Formula, Space group, System, Method, Result
m-HfO2, -, "Mg_Hf center, charge 0, C1 symmetry", HSE06 at r2SCAN's lattice, ⟨d(Mg–O)⟩ over 4 O neighbors of the defect Mg 2.068 Å; bond length r(O–O) in the defect center 1.460 Å
wurtzite ZnO, P63mc, "Mg on Zn's site, charge 0, C3v symmetry", PBEsol at r2SCAN's lattice, ⟨d(Mg–O)⟩ over 4 O neighbors of the defect Mg 1.969 Å
alpha-quartz SiO2, -, "Mg_Si center, charge -2, C2 symmetry", RPBE at r2SCAN's lattice, ⟨d(Mg–O)⟩ over 4 O neighbors of the defect Mg 1.901 Å